Computed values

a-InGaZnO4 obtained at a quenching rate of 3 K ps⁻¹, O atom (bonded to 2 In, 1 Ga and 1 Zn; 2.97 Å from the defect) at an O vacancy holding one H (charge -1; as H on metal; the missing O was bonded to 2 In and 1 Ga; nearest metals Ga at 1.7 Å, In at 1.8 Å, In at 2.2 Å, Ga at 3.3 Å and Zn at 3.5 Å) by r²SCAN (remark: such values missed their lab check; a learned potential made the glass; it may ionize in a larger cell; metals trap two of the electrons, and in HSE06 such forms are almost never as stable as charge +1; the sign means little, as η is near 1) → ¹⁷O quadrupole coupling C_Q (eQV_zz/h) -2.60 MHz, quadrupolar asymmetry 0.96